First-principles data

Bi2 Cl1 Gd1 O4 [P4/mmm, no. 123], substitutional S on the O site, substitution level 1/16 | MACE-MPA-0 (machine-learned potential) | substitution energy 3.60 eV
tolovkite (IrSbS) [P2₁3, no. 198], substitutional Br on the S site, substitution level 1/8 | PBEsol | substitution energy 2.00 eV
Hf6PtSn [Pm-3], Cu substituting for Pt, 1 in 4 | PBEsol | substitution energy 2.38 eV
Hf2Ta3VC6 [P3m1], Sc substituting for Hf (site 2 of 2), 1 in 8 | PBEsol | substitution energy 0.32 eV
C4 Mo1 Nb2 Ti1 [I4̄m2, no. 119], substitutional Hf on the Mo site, substitution level 1/4 | PET-OMat-S (machine-learned potential) | substitution energy -2.38 eV
Ca4AlSn3 [C2/c], Na substituting for Ca, 1 in 16 | LDA (remark: doubtful: it includes the strain energy of another functional's geometry) | substitution energy 0.98 eV
L12 MnNi3 [Pm-3m], Au substituting for Mn, 1 in 8 | r²SCAN+rVV10 | substitution energy 1.78 eV
Au1 Ni1 Sb1 [F4̄3m, no. 216], substitutional Pt on the Au site, substitution level 1/8 | rev-vdW-DF2 (remark: doubtful: it includes the strain energy of another functional's geometry) | substitution energy -0.19 eV
Ca4AuAg2 [R-3m], Cu substituting for Ag, 1 in 8 | PBEsol | substitution energy 0.59 eV
Cu1 Ir1 Ni1 S4 [Imma, no. 74], substitutional Nb on the Ir site, substitution level 1/4 | PBEsol | substitution energy -1.84 eV
As3 Ga1 In3 Sb1 [Pm, no. 6], substitutional Zn on the In site (next to 2 As and 2 Sb), substitution level 1/12 | PBEsol | substitution energy 0.20 eV
Cd3 Se5 Te1 Zn3 [Cm, no. 8], substitutional Al on the Cd site (site 2 of 3), substitution level 1/9 | HSE06 (remark: doubtful: it includes the strain energy of another functional's geometry) | substitution energy 0.81 eV
Co3 Ta1 [I4/mmm, no. 139], substitutional Nb on the Ta site, substitution level 1/8 | MACE-MPA-0 (machine-learned potential) | substitution energy 0.22 eV
B2 VRu [Pm-3m], Pt substituting for V, 1 in 16 | r²SCAN-L (remark: doubtful: it includes the strain energy of another functional's geometry) | substitution energy -0.40 eV
Rb2CaThSe4 [P2/m], La substituting for Th, 1 in 4 | r2SCAN | substitution energy 1.39 eV
Ca1 Cs2 F4 [I4/mmm, no. 139], substitutional Rb on the Cs site, substitution level 1/10 | r²SCAN+D3(BJ)-ATM+SOC (remark: doubtful: it includes the strain energy of another functional's geometry) | substitution energy 0.12 eV